Computed values

Q: What does PBEsol give for Cd$_3$MgO$_4$ (space group Pm, #6)?
A: The E$_f$ is -1.4 eV per atom.

Task: estimate the MS2 result for orthorhombic PbCsBr$_3$ (remark: doubtful: it includes the strain energy of another functional's geometry).
Answer: E$_f$ -1.4 eV per atom

Q: What does PBEsol give for Al$_2$CuNi (space group P4/mmm, #123)?
A: The E$_f$ is -0.5 eV per atom.

Q: What does revPBE give for Mg$_2$SiGeO$_6$ (space group Cm, #8) (remark: doubtful: it includes the strain energy of another functional's geometry)?
A: The E$_f$ is -2.2 eV per atom.

Q: What does PBE give for TiHfB$_4$ (space group Immm, #71)?
A: The E$_f$ is -1.0 eV per atom.

Task: estimate the SevenNet-0 (machine-learned potential) result for Hf$_2$InYO$_7$ (space group C2, #5).
Answer: E$_f$ -3.1 eV per atom

Task: estimate the PET-MAD-S 1.6 (machine-learned potential) result for WSi$_3$C$_4$ (space group P3m1, #156).
Answer: E$_f$ -0.1 eV per atom

Task: estimate the r2SCAN+D3(BJ) result for SnGeS$_4$ (space group P2/m, #10) (remark: doubtful: it includes the strain energy of another functional's geometry).
Answer: E$_f$ -0.5 eV per atom

Q: What does optB86b-vdW give for Hf$_2$ZrPb$_3$O$_9$ (space group Amm2, #38) (remark: doubtful: it includes the strain energy of another functional's geometry)?
A: The E$_f$ is -2.8 eV per atom.

Q: What does LDA give for Al$_2$Ni (space group Immm, #71)?
A: The E$_f$ is -0.4 eV per atom.

Q: What does PBEsol give for TaGe2 (space group P6222)?
A: The E$_f$ is -0.3 eV per atom.

Q: What does PBEsol give for Cd4Mg3ZnSe3Te5 (space group Pm)?
A: The E$_f$ is -0.6 eV per atom.